Simulation summary

| formula | symmetry | case | method | remark | result | lab value |
|---|---|---|---|---|---|---|
| Mg5HgTe6 | P3m1 | - | LDA | doubtful | unit cell dimension c 22.02 angstrom | - |
| chalcopyrite zinc silicon arsenide | - | -3% biaxial strain parallel to (100) | GGA-PBEsol | - | unit cell dimension c 10.59 angstrom; calculated density 4.891 g/cm3; mean nearest-neighbor separation 2.360 angstrom; d_min(Si–first shell) 2.340 angstrom; maximum first-shell Si–neighbour separation r_max 2.349 angstrom | unstrained ZnSiAs2 (chalcopyrite, I-42d): a = 5.608, c = 10.89 Å, density = 4.7 g/cm³ |
| rhombohedral AlGa2InSb4 | #160 | -1% strain applied along the [11-20] axis | GGA-PBEsol | - | unit cell dimension c 43.27 angstrom; calculated density 5.297 g/cm3; mean nearest-neighbor separation 2.670 angstrom; d_min(Ga–first shell) 2.649 angstrom; maximum first-shell Ga–neighbour separation r_max 2.680 angstrom; mean transverse strain ε_trans 0.261 % | - |
| orthorhombic SnInAg6 | #25 | - | GGA-PBE | doubtful | unit cell dimension c 5.379 angstrom | - |
| hexagonal Mn5Si3 | #193 | +2% strain applied along the [11-20] axis | GGA-PBEsol | - | unit cell dimension c 4.522 angstrom; calculated density 6.721 g/cm3; mean nearest-neighbor separation 2.288 angstrom; d_min(Si–first shell) 2.282 angstrom; maximum first-shell Si–neighbour separation r_max 2.703 angstrom; mean transverse strain ε_trans -0.489 % | unstrained Mn5Si3 (Mn5Si3 type, P63/mcm): density = 6.024 g/cm³; unstrained Mn5Si3 (P63/mcm): a = 6.912, c = 4.812 Å |
| Sc2BiFeO6 | R3 | +1.5% biaxial strain in the (11-20) plane | GGA-PBEsol | - | unit cell dimension c 14.43 angstrom; calculated density 6.091 g/cm3; mean nearest-neighbor separation 2.044 angstrom; d_min(Bi–first shell) 2.352 angstrom; maximum first-shell Bi–neighbour separation r_max 2.386 angstrom; ε⊥ (normal to the (11-20) plane) -1.348 % | - |
| rhombohedral Cs6OBr4 | #167 | -2.25% biaxial strain parallel to (10-10) | GGA-PBEsol | - | unit cell dimension c 16.84 angstrom; calculated density 4.223 g/cm3; mean nearest-neighbor separation 3.101 angstrom; d_min(Cs–first shell) 2.823 angstrom; maximum first-shell Cs–neighbour separation r_max 2.858 angstrom; ε⊥ (normal to the (10-10) plane) 1.902 % | - |
| SnGe | P63/mmc | - | GGA-PBEsol | doubtful | unit cell dimension c 6.877 angstrom | - |
| hexagonal Cu5Co3Ru2 | #187 | -1% biaxial strain parallel to (10-10) | GGA-PBE | - | unit cell dimension c 20.50 angstrom; calculated density 9.624 g/cm3; mean nearest-neighbor separation 2.531 angstrom; d_min(Cu–first shell) 2.536 angstrom; maximum first-shell Cu–neighbour separation r_max 2.615 angstrom; ε⊥ (normal to the (10-10) plane) 0.843 % | - |
| tetragonal PbTiO3 | P4mm | - | GGA-PBEsol | doubtful | unit cell dimension c 4.259 angstrom | a = 3.904, c = 4.151 Å (tetragonal) |
| tetragonal ScSrB4C4 | #83 | -1% strain applied along the [110] axis | GGA-PBEsol | - | unit cell dimension c 3.584 angstrom; calculated density 3.657 g/cm3; mean nearest-neighbor separation 1.746 angstrom; d_min(Sc–first shell) 2.642 angstrom; maximum first-shell Sc–neighbour separation r_max 2.728 angstrom; mean transverse strain ε_trans 0.238 % | - |
| trigonal Mo4ZrRuN6 | #156 | -2% strain applied along the [1-100] axis | GGA-PBE | - | unit cell dimension c 17.11 angstrom; calculated density 8.870 g/cm3; mean nearest-neighbor separation 2.148 angstrom; d_min(Ru–first shell) 2.081 angstrom; maximum first-shell Ru–neighbour separation r_max 2.248 angstrom; mean transverse strain ε_trans 0.551 % | - |
| CuAl2-type Pb2Au | - | - | GGA-PBEsol | doubtful | unit cell dimension c 5.637 angstrom | a = 7.325, c = 5.655 Å (CuAl2 type) |
| 6H-SiC | P63mc | +1% biaxial strain in the (10-10) plane | GGA-PBE | - | unit cell dimension c 15.33 angstrom; calculated density 3.122 g/cm3; mean nearest-neighbor separation 1.898 angstrom; d_min(C–first shell) 1.897 angstrom; maximum first-shell C–neighbour separation r_max 1.919 angstrom; ε⊥ (normal to the (10-10) plane) -0.314 % | unstrained SiC (6-layer polytype, P63mc): a = 3.086, c = 15.117 Å (300 K, listed as wurtzite, but c matches 6H); unstrained SiC (6H, P63mc): density = 3.21 g/cm³ |
| tetragonal Ge3C | #115 | -2% strain applied along the [100] axis | GGA-PBE | - | unit cell dimension c 5.326 angstrom; calculated density 5.474 g/cm3; mean nearest-neighbor separation 2.181 angstrom; d_min(C–first shell) 2.100 angstrom; maximum first-shell C–neighbour separation r_max 2.126 angstrom; mean transverse strain ε_trans 0.608 % | - |
| tetragonal PZT 50/50 (Pb2ZrTiO6) | #107 | - | GGA-PBE | doubtful | unit cell dimension c 8.661 angstrom | - |
| tetragonal Al2NiNb | #119 | +2% strain applied along the [100] axis | GGA-PBE | - | unit cell dimension c 8.189 angstrom; calculated density 5.738 g/cm3; mean nearest-neighbor separation 2.697 angstrom; d_min(Ni–first shell) 2.696 angstrom; maximum first-shell Ni–neighbour separation r_max 2.850 angstrom; mean transverse strain ε_trans -0.845 % | - |
| tetragonal NbHfC2 | #123 | +1.6% biaxial strain parallel to (100) | GGA-PBE | - | unit cell dimension c 4.626 angstrom; calculated density 10.11 g/cm3; mean nearest-neighbor separation 2.291 angstrom; d_min(C–first shell) 2.291 angstrom; maximum first-shell C–neighbour separation r_max 2.313 angstrom; ε⊥ (normal to the (100) plane) -0.818 % | - |
| trigonal Zn5CdS5Se | #156 | +1.6% biaxial strain parallel to (10-10) | GGA-PBE | - | unit cell dimension c 19.73 angstrom; calculated density 4.250 g/cm3; mean nearest-neighbor separation 2.398 angstrom; d_min(Se–first shell) 2.453 angstrom; maximum first-shell Se–neighbour separation r_max 2.503 angstrom; ε⊥ (normal to the (10-10) plane) -1.282 % | - |
| tetragonal Ni3Co4Mn | #115 | +3% biaxial strain parallel to (100) | GGA-PBEsol | - | unit cell dimension c 7.111 angstrom; calculated density 8.929 g/cm3; mean nearest-neighbor separation 2.421 angstrom; d_min(Mn–first shell) 2.473 angstrom; maximum first-shell Mn–neighbour separation r_max 2.595 angstrom; ε⊥ (normal to the (100) plane) -3.568 % | - |
| α-NaAlO2 | R-3m | +1% uniaxial strain along [1-100] | GGA-PBE | - | unit cell dimension c 16.06 angstrom; calculated density 3.466 g/cm3; mean nearest-neighbor separation 2.056 angstrom; d_min(Al–first shell) 1.953 angstrom; maximum first-shell Al–neighbour separation r_max 1.973 angstrom; mean transverse strain ε_trans -0.189 % | NaAlO2 (α-NaFeO2 type, R-3m): density = 3.61 g/cm³ (high-pressure form, synthesised at 110 kbar and 900 C); unstrained NaAlO2 (α-NaFeO2 type, R-3m): a = 2.868, c = 15.88 Å |
| trigonal SnW2TaSe3S5 | #156 | +1.6% biaxial strain parallel to (0001) | PBE+D3(BJ) | doubtful: the k-mesh, or the interpolation on it, may be too coarse | unit cell dimension c 24.65 angstrom; calculated density 7.300 g/cm3; mean nearest-neighbor separation 2.512 angstrom; ε⊥ (normal to the (0001) plane) -1.195 % | - |
| tetragonal PbCuBaO4 | #107 | +1.5% biaxial strain parallel to (100) | GGA-PBEsol | - | unit cell dimension c 12.76 angstrom; calculated density 8.022 g/cm3; mean nearest-neighbor separation 2.109 angstrom; d_min(Ba–first shell) 2.582 angstrom; maximum first-shell Ba–neighbour separation r_max 2.832 angstrom | - |
| MgTiCo6C2 | P4/mmm | +1% uniaxial strain along [100] | GGA-PBEsol | - | unit cell dimension c 7.437 angstrom; calculated density 7.239 g/cm3; mean nearest-neighbor separation 2.003 angstrom; d_min(Ti–first shell) 2.546 angstrom; maximum first-shell Ti–neighbour separation r_max 2.634 angstrom; mean transverse strain ε_trans -0.228 % | - |